DFT results

Task: estimate the DFT (PBEsol) result for ordered Ga0.625Al0.375N (Cm).
Answer: lattice constant a 11.60 Å, lattice constant b 3.156 Å, lattice constant c 10.92 Å, density 5.099 g/cm³, mean distance to the nearest neighbour 1.912 Å and β of the conventional cell 118.1 °

Task: estimate the DFT (r2SCAN) result for ordered GaP0.5Sb0.5 (R3m) (-1% biaxial strain in the (0001) plane).
Answer: lattice constant a 4.056 Å, lattice constant c 20.24 Å, density 5.048 g/cm³, mean distance to the nearest neighbour 2.428 Å, shortest distance from Ga to its first shell of neighbours 2.353 Å and longest distance from Ga to its first shell of neighbours 2.649 Å